First-principles data

Calculations on Ca3Ce2UN6 (C2/m) with r2SCAN yield a Ce-site μ_spin magnitude (incl. SOC) of 0.45 Bohr magnetons and a U-site μ_spin magnitude (incl. SOC) of 0.80 Bohr magnetons.
Calculations on rhombohedral CaPu(BO3)2 (R-3) with r2SCAN yield a Pu-site μ_spin magnitude (incl. SOC) of 3.44 Bohr magnetons and a total spin magnetic moment with spin-orbit coupling of 3.85 μB per formula unit.
Calculations on rhombohedral Li7PuO6 (R3) with r2SCAN+U yield a Pu-site μ_spin magnitude (incl. SOC) of 2.58 Bohr magnetons and a total spin magnetic moment with spin-orbit coupling of 2.84 μB per formula unit.
Calculations on orthorhombic MnAu3Al2 (Cmmm) with r2SCAN yield a Mn-site μ_spin magnitude (incl. SOC) of 4.12 Bohr magnetons.